Relaxed structures from a DFT study of a free-standing (110) film of 6 cation layers cut from tetragonal (P42/nmc) ZrO2; indexed on a 3.6 × 3.6 × 5.2 Å cell, with 2 HF taken up on each face per 26 Å² cell

They can include metastable forms, forms that only their symmetry keeps from distorting, and reference structures, such as a clean host or a free molecule. Many lattices were held, and may come from another functional. Learned potentials proposed many of the starting structures, and made any amorphous part.

A film (4 F, 4 H, 24 O and 12 Zr atoms), relaxed in r2SCAN+rVV10:
44
Lattice="5.0837 0 0 0 5.2038 0 0 0 30.1" pbc="T T F"
H 2.101 2.916 6.985
H 4.643 4.888 6.984
O 1.498 3.553 7.384
O 4.039 4.25 7.384
F 0.969 1.047 7.688
F 3.511 1.553 7.687
Zr 5.051 2.748 8.604
Zr 2.509 5.055 8.604
O 3.336 3.376 9.654
O 0.794 4.428 9.654
O 3.338 0.745 10.254
O 0.796 1.855 10.255
Zr 0.008 0.14 11.301
Zr 2.55 2.459 11.301
O 1.26 3.796 12.325
O 3.802 4.008 12.325
O 1.258 1.199 12.676
O 3.8 1.401 12.676
Zr 0.001 2.75 13.695
Zr 2.543 5.054 13.695
O 3.27 3.301 14.704
O 0.728 4.503 14.704
O 3.269 0.699 15.396
O 0.727 1.902 15.396
Zr 0.001 0.148 16.406
Zr 2.543 2.453 16.406
O 1.258 3.802 17.425
O 3.8 4.003 17.425
O 1.26 1.194 17.776
O 3.802 1.407 17.775
Zr 0.008 2.743 18.799
Zr 2.55 5.062 18.799
O 3.338 3.347 19.846
O 0.796 4.458 19.846
O 3.336 0.774 20.446
O 0.795 1.827 20.447
Zr 5.052 0.147 21.496
Zr 2.51 2.454 21.496
F 0.97 3.649 22.413
F 3.512 4.155 22.413
O 1.499 0.952 22.716
O 4.04 1.649 22.716
H 2.102 0.314 23.115
H 4.645 2.286 23.116
